DFT results

| crystal | case | functional | remark | isotropic hfcc a(³¹P) [MHz] | dipolar ³¹P hyperfine coupling T (A∥ = A_iso + 2T) [MHz] |
|---|---|---|---|---|---|
| zincblende gallium phosphide | gallium-site niobium (Nb_Ga), charge +1, spin 1/2, about D2d symmetry, nucleus: P with 3 Ga at 2.39 to 2.41 Å and 1 Nb at 2.42 Å, 2.42 Å from the atom with the most spin, mean of 4 alike | HSE06 | the isotropic part lacks core polarization | -51.4 | -3.72 |